formula; space group; functional; reflectance at 589 nm [%]; refractive index at 589 nm; extinction coefficient at 589 nm; extinction coefficient at 193 nm
Pt3CuAl4; Pmmm, #47; r2SCAN; 59.34; 2.456; 3.495; 1.816